FeMn in No. 123 / DFT-LDA (remark: doubtful) / density of states within about 0.2 eV of the Fermi level 1.460 states/eV per atom / mean Fermi velocity 3.267 10⁵ m/s
TiP-type HfP in P63/mmc / r2SCAN+D3(BJ) / density of states within about 0.2 eV of the Fermi level 0.249 states/eV per atom
(100)-oriented PtZrSi2 surface in No. 31, 4.1 Å slab / PW91 / density of states within about 0.2 eV of the Fermi level 0.499 states/eV per atom
TiSiGe in No. 22 / r²SCAN / density of states within about 0.2 eV of the Fermi level 0.337 states/eV per atom
VCo2NiSi2 in Pmn21, (100) surface, 5.4 Å film / rVV10 / density of states within about 0.2 eV of the Fermi level 0.961 states/eV per atom
Ag, thin (001)-oriented layer, thickness ≈ 10 Å / r²SCAN / density of states within about 0.2 eV of the Fermi level 0.253 states/eV per atom
2H-TaS2 in No. 194, two-dimensional crystal, number of layers: 3 / r²SCAN / density of states within about 0.2 eV of the Fermi level 0.716 states/eV per atom
(001)-oriented ordered Zr0.2Ti0.8N surface in No. 87, 8.6 Å slab / PW91 / density of states within about 0.2 eV of the Fermi level 0.458 states/eV per atom
(110)-oriented ReTe2 surface in No. 205, 6.9 Å slab / GGA-PBEsol / density of states within about 0.2 eV of the Fermi level 1.073 states/eV per atom
TiSe, thin (100)-oriented layer, approx. thickness 10 Å, S instead of the outermost Se / MS2 / density of states within about 0.2 eV of the Fermi level 0.771 states/eV per atom
(100)-oriented IrTiSi2 surface in No. 31, 7.9 Å slab / GGA-PBE / density of states within about 0.2 eV of the Fermi level 0.585 states/eV per atom
(110)-oriented NbTiSi4 surface in No. 22, 8.3 Å slab / GGA-PBEsol / density of states within about 0.2 eV of the Fermi level 0.476 states/eV per atom
NiVF in No. 160 / DFT-LDA / density of states within about 0.2 eV of the Fermi level 1.013 states/eV per atom / mean Fermi velocity 2.437 10⁵ m/s
IrGe in No. 62 / r²SCAN / density of states within about 0.2 eV of the Fermi level 0.521 states/eV per atom
Cr3S4-type Co3Se4 / GGA-PBEsol / density of states within about 0.2 eV of the Fermi level 0.794 states/eV per atom / spin polarisation near the Fermi level -10.47 % / largest spin moment on one atom 0.186 μB
(010)-oriented Al4TaTi surface in No. 38, 3.9 Å slab / GGA-PBE / density of states within about 0.2 eV of the Fermi level 0.706 states/eV per atom
Co2NiSi6 in I4/mmm, (100) surface, 7.6 Å film / GGA-PBE / density of states within about 0.2 eV of the Fermi level 0.538 states/eV per atom
V2CAs MAX phase / GGA-PBEsol / density of states within about 0.2 eV of the Fermi level 0.604 states/eV per atom
h-RuZrP / GGA-PBE / density of states within about 0.2 eV of the Fermi level 0.602 states/eV per atom
TaSe2 in P63/mmc, sheet, 1 layer / r²SCAN / density of states within about 0.2 eV of the Fermi level 0.771 states/eV per atom
(110)-oriented AuLa surface in No. 221, 10.5 Å slab / RPBE / density of states within about 0.2 eV of the Fermi level 0.973 states/eV per atom
L12 Ni3Fe in Pm-3m, (111) surface, 4.0 Å film / vdW-DF-C09 / density of states within about 0.2 eV of the Fermi level 1.151 states/eV per atom / largest spin moment on one atom 2.788 μB
(101)-oriented Sn2Mn surface in No. 140, 8.2 Å slab / r²SCAN / density of states within about 0.2 eV of the Fermi level 0.584 states/eV per atom / spin polarisation near the Fermi level -29.60 % / largest spin moment on one atom 3.483 μB
(101)-oriented C16 NiZr2 surface in No. 140, 10.2 Å slab / GGA-PBEsol / density of states within about 0.2 eV of the Fermi level 1.207 states/eV per atom